Simulation summary

According to r2SCAN, TmIr$_{2}$P$_{2}$ (P4/nmm, no. 129) has a minimum over directions of the r2SCAN phonon-limited resistivity ρ at 300 K of 36.05 μΩ-cm.

At the r²SCAN+D4 level, SbAs$_{3}$Te$_{6}$ (P2$_{1}$/m, no. 11) shows a density of 5.84 g/cm3 and an energy above the lowest-energy combination of other phases of 29 meV/atom.